SrTiO₃-based perovskite alloy with 4 La on the Sr sublattice and 4 Ga on the Ti sublattice per 8 formula units, single SQS, relaxed to zero stress / HSE06 on r2SCAN+rVV10 geometries (remark: not checked against measurements) / excess energy over a mechanical mixture of 0.5 perovskite SrTiO₃ and 0.5 perovskite LaGaO₃ 21.4 meV per formula unit